{"formula": "CsMg4As3", "sg": "P4/mmm", "xc": "vdW-DF3-opt1", "electron band mass [m_e]": 0.34}
{"formula": "ordered Sn0.5Ge0.25Si0.25", "sg": "P3m1", "case": "(11-20) biaxial strain, ε = +1.5%", "xc": "mBEEF", "density of states within about 0.2 eV of the Fermi energy [states/eV per atom]": 0.204, "mean Fermi speed [10⁵ m/s]": 4.277, "strain energy Es [meV per atom]": 4.004, "average of the two in-plane principal stresses (tension taken as positive) [GPa]": 1.721}
{"formula": "ordered GaP0.5Sb0.5", "sg": "Cm", "xc": "GGA-PBEsol", "average volume per atom [Å³/atom]": 24}
{"formula": "Rb4ZnSb2", "sg": "R-3m", "xc": "r2SCAN meta-GGA", "average volume per atom [Å³/atom]": 48}
{"formula": "MoTeS4", "sg": "P2/m", "xc": "r2SCAN meta-GGA", "net magnetization [Bohr magnetons per atom]": 0.3}
{"formula": "LiNbRhTl", "sg": "F-43m", "xc": "r2SCAN meta-GGA", "average κL at 300 K [W/m·K]": 7.805, "lattice thermal conductivity (κxx + κyy + κzz)/3 at 300 K with one isotope per element [W/m·K]": 7.845}
{"formula": "InAlPAs", "sg": "Pmm2", "case": "(001) biaxial strain, ε = +3%", "xc": "M06-SX", "theoretical Eg [eV]": 1.9}
{"formula": "NbWRu6Si4", "sg": "I4/mmm", "case": "under 4 GPa", "xc": "r2SCAN meta-GGA", "theoretical Eg [eV]": 0.0}
{"formula": "Ba2Au2Sn", "sg": "Immm", "case": "+3% biaxial strain in the (100) plane", "xc": "HSE06 hybrid DFT", "remark": "doubtful", "strain energy Es [meV per atom]": 9.610}
{"formula": "CaSc2O4", "sg": "Fd-3m", "xc": "AM05", "electron band mass [m_e]": 0.86}
{"formula": "LaPd2Pt2Ag", "sg": "Imm2", "xc": "HSE06 hybrid DFT", "ΔHf [eV atom⁻¹]": -0.8}
{"formula": "antiperovskite Co4N", "case": "(001) biaxial strain, ε = +2.4%", "xc": "rVV10", "net magnetization [Bohr magnetons per atom]": 1.3}